DFT results

Q: What does r2SCAN+U give for Bi2NiPtO6 [R3] (absolute temperature 300 K)?
A: The wavenumber below which modes carry 50% of the heat in a polycrystal with 100 nm grains is 51 cm^-1 and the wavenumber below which modes carry 90% of the heat in a polycrystal with 100 nm grains is 131 cm^-1.

Q: What does r2SCAN+U give for VP2O7 [C2/c] (absolute temperature 600 K)?
A: The wavenumber below which modes carry 50% of the heat in a polycrystal with 100 nm grains is 90 cm^-1 and the wavenumber below which modes carry 90% of the heat in a polycrystal with 100 nm grains is 627 cm^-1.

Q: What does r2SCAN give for FeGa2S4 [I-42m] (absolute temperature 300 K)?
A: The wavenumber below which modes carry 50% of the heat in a polycrystal with 100 nm grains is 71 cm^-1 and the wavenumber below which modes carry 90% of the heat in a polycrystal with 100 nm grains is 126 cm^-1.

Task: estimate the r2SCAN+U result for LiMoO2 [R-3m] (absolute temperature 600 K).
Answer: wavenumber below which modes carry 50% of the heat in a polycrystal with 100 nm grains 132 cm^-1 and wavenumber below which modes carry 90% of the heat in a polycrystal with 100 nm grains 475 cm^-1

Q: What does r2SCAN+rVV10 give for KCeSe4 [P4/nbm] (absolute temperature 300 K)?
A: The wavenumber below which modes carry 50% of the heat in a polycrystal with 100 nm grains is 52 cm^-1 and the wavenumber below which modes carry 90% of the heat in a polycrystal with 100 nm grains is 108 cm^-1.

Q: What does r2SCAN+rVV10 give for KDyS2 [R-3m] (absolute temperature 600 K)?
A: The wavenumber below which modes carry 50% of the heat in a polycrystal with 100 nm grains is 73 cm^-1 and the wavenumber below which modes carry 90% of the heat in a polycrystal with 100 nm grains is 133 cm^-1.

Task: estimate the r2SCAN+U result for Ca2V3O8 [P63] (absolute temperature 300 K).
Answer: wavenumber below which modes carry 50% of the heat in a polycrystal with 100 nm grains 72 cm^-1 and wavenumber below which modes carry 90% of the heat in a polycrystal with 100 nm grains 190 cm^-1

Q: What does r2SCAN give for Tb3WO6(BO3) [P63] (absolute temperature 600 K)?
A: The wavenumber below which modes carry 50% of the heat in a polycrystal with 100 nm grains is 54 cm^-1 and the wavenumber below which modes carry 90% of the heat in a polycrystal with 100 nm grains is 289 cm^-1.

Q: What does r2SCAN+rVV10 give for MnAsS4 [C2/m] (absolute temperature 600 K)?
A: The wavenumber below which modes carry 50% of the heat in a polycrystal with 100 nm grains is 88 cm^-1 and the wavenumber below which modes carry 90% of the heat in a polycrystal with 100 nm grains is 177 cm^-1.

Task: estimate the r2SCAN+rVV10 result for Ba2Mg2P3 [C2/m] (absolute temperature 600 K).
Answer: wavenumber below which modes carry 50% of the heat in a polycrystal with 100 nm grains 48 cm^-1 and wavenumber below which modes carry 90% of the heat in a polycrystal with 100 nm grains 188 cm^-1

Task: estimate the r2SCAN result for Na4BeAlSi4O12Cl [I-4] (absolute temperature 300 K).
Answer: wavenumber below which modes carry 50% of the heat in a polycrystal with 100 nm grains 71 cm^-1 and wavenumber below which modes carry 90% of the heat in a polycrystal with 100 nm grains 401 cm^-1

Q: What does r2SCAN give for Ac2O2Se [P-3m1] (absolute temperature 300 K)?
A: The wavenumber below which modes carry 50% of the heat in a polycrystal with 100 nm grains is 69 cm^-1 and the wavenumber below which modes carry 90% of the heat in a polycrystal with 100 nm grains is 126 cm^-1.

Q: What does r2SCAN give for Na2ZnGeO4 [Pc] (absolute temperature 300 K)?
A: The wavenumber below which modes carry 50% of the heat in a polycrystal with 100 nm grains is 66 cm^-1 and the wavenumber below which modes carry 90% of the heat in a polycrystal with 100 nm grains is 177 cm^-1.

Task: estimate the r2SCAN+U result for BiCoO(AsO4) [P-1] (at 600 K).
Answer: wavenumber below which modes carry 50% of the heat in a polycrystal with 100 nm grains 46 cm^-1 and wavenumber below which modes carry 90% of the heat in a polycrystal with 100 nm grains 230 cm^-1

Q: What does r2SCAN give for BeSnAsP [Cc] (absolute temperature 300 K)?
A: The wavenumber below which modes carry 50% of the heat in a polycrystal with 100 nm grains is 70 cm^-1 and the wavenumber below which modes carry 90% of the heat in a polycrystal with 100 nm grains is 187 cm^-1.

Q: What does r2SCAN give for ErBi2O4Br [P4/mmm] (at 600 K)?
A: The wavenumber below which modes carry 50% of the heat in a polycrystal with 100 nm grains is 64 cm^-1 and the wavenumber below which modes carry 90% of the heat in a polycrystal with 100 nm grains is 333 cm^-1.

Q: What does r2SCAN give for Pr3WO6(BO3) [P63] (absolute temperature 600 K)?
A: The wavenumber below which modes carry 50% of the heat in a polycrystal with 100 nm grains is 48 cm^-1 and the wavenumber below which modes carry 90% of the heat in a polycrystal with 100 nm grains is 248 cm^-1.

Q: What does r2SCAN+U give for SrCo2(PO4)2 [P-1] (absolute temperature 300 K)?
A: The wavenumber below which modes carry 50% of the heat in a polycrystal with 100 nm grains is 50 cm^-1 and the wavenumber below which modes carry 90% of the heat in a polycrystal with 100 nm grains is 133 cm^-1.

Task: estimate the r2SCAN result for GdF3 [Pnma] (at 300 K).
Answer: wavenumber below which modes carry 50% of the heat in a polycrystal with 100 nm grains 75 cm^-1 and wavenumber below which modes carry 90% of the heat in a polycrystal with 100 nm grains 203 cm^-1

Task: estimate the r2SCAN result for Y2ZrO5 [Pnma] (absolute temperature 600 K).
Answer: wavenumber below which modes carry 50% of the heat in a polycrystal with 100 nm grains 93 cm^-1 and wavenumber below which modes carry 90% of the heat in a polycrystal with 100 nm grains 245 cm^-1

Q: What does r2SCAN+U give for Gd5V2O12 [C2] (absolute temperature 300 K)?
A: The wavenumber below which modes carry 50% of the heat in a polycrystal with 100 nm grains is 69 cm^-1 and the wavenumber below which modes carry 90% of the heat in a polycrystal with 100 nm grains is 189 cm^-1.

Task: estimate the r2SCAN+U result for MgNiPt2O6 [Cmmm] (absolute temperature 300 K).
Answer: wavenumber below which modes carry 50% of the heat in a polycrystal with 100 nm grains 113 cm^-1 and wavenumber below which modes carry 90% of the heat in a polycrystal with 100 nm grains 300 cm^-1

Task: estimate the r2SCAN+U result for NiSeO3 [Pnma] (absolute temperature 600 K).
Answer: wavenumber below which modes carry 50% of the heat in a polycrystal with 100 nm grains 92 cm^-1 and wavenumber below which modes carry 90% of the heat in a polycrystal with 100 nm grains 258 cm^-1

Task: estimate the r2SCAN+rVV10 result for KSmS2 [R-3m] (absolute temperature 300 K).
Answer: wavenumber below which modes carry 50% of the heat in a polycrystal with 100 nm grains 76 cm^-1 and wavenumber below which modes carry 90% of the heat in a polycrystal with 100 nm grains 140 cm^-1

Task: estimate the r2SCAN result for ordered Mg0.9375Zn0.0625O [P4/mmm] (absolute temperature 300 K).
Answer: wavenumber below which modes carry 50% of the heat in a polycrystal with 100 nm grains 233 cm^-1 and wavenumber below which modes carry 90% of the heat in a polycrystal with 100 nm grains 437 cm^-1

Task: estimate the r2SCAN+U result for NaFeMo2O8 [C2/c] (absolute temperature 300 K).
Answer: wavenumber below which modes carry 50% of the heat in a polycrystal with 100 nm grains 67 cm^-1 and wavenumber below which modes carry 90% of the heat in a polycrystal with 100 nm grains 331 cm^-1

Task: estimate the r2SCAN+rVV10 result for RbHoSe2 [R-3m] (absolute temperature 300 K).
Answer: wavenumber below which modes carry 50% of the heat in a polycrystal with 100 nm grains 58 cm^-1 and wavenumber below which modes carry 90% of the heat in a polycrystal with 100 nm grains 115 cm^-1

Q: What does r2SCAN give for Zr2Pt2GaBi [I-42d] (absolute temperature 600 K)?
A: The wavenumber below which modes carry 50% of the heat in a polycrystal with 100 nm grains is 55 cm^-1 and the wavenumber below which modes carry 90% of the heat in a polycrystal with 100 nm grains is 106 cm^-1.

Task: estimate the r2SCAN+U result for FeInF6 [P-31c] (absolute temperature 600 K).
Answer: wavenumber below which modes carry 50% of the heat in a polycrystal with 100 nm grains 57 cm^-1 and wavenumber below which modes carry 90% of the heat in a polycrystal with 100 nm grains 220 cm^-1

Q: What does r2SCAN+U give for Co3(C2O4)(SeO3)2 [C2/m] (at 600 K)?
A: The wavenumber below which modes carry 50% of the heat in a polycrystal with 100 nm grains is 59 cm^-1 and the wavenumber below which modes carry 90% of the heat in a polycrystal with 100 nm grains is 181 cm^-1.

Task: estimate the r2SCAN+U result for beta-CrPO4 [Cmcm] (absolute temperature 600 K).
Answer: wavenumber below which modes carry 50% of the heat in a polycrystal with 100 nm grains 144 cm^-1 and wavenumber below which modes carry 90% of the heat in a polycrystal with 100 nm grains 315 cm^-1

Task: estimate the r2SCAN+rVV10 result for chalcopyrite CdSiSb2 (absolute temperature 600 K).
Answer: wavenumber below which modes carry 50% of the heat in a polycrystal with 100 nm grains 44 cm^-1 and wavenumber below which modes carry 90% of the heat in a polycrystal with 100 nm grains 109 cm^-1